Computed values

| formula | symmetry | system | functional | result |
|---|---|---|---|---|
| fluorite-type LaH2 | - | +3% (001) biaxial strain, out-of-plane dimension fixed | LDA | density of states within about 0.2 eV of the Fermi energy 0.333 states/eV per atom; average Fermi velocity 4.899 10⁵ m/s; total energy per atom referenced to zero strain 11.41 meV/atom; avg. in-plane stress (+ = tension) 4.106 GPa |
| Y2MgB6 | R-3m | - | PBE | polycrystalline longitudinal sound velocity 8.724 km s⁻¹; polycrystalline transverse sound velocity 5.474 km s⁻¹; Debye temperature (elastic) 798.5 K |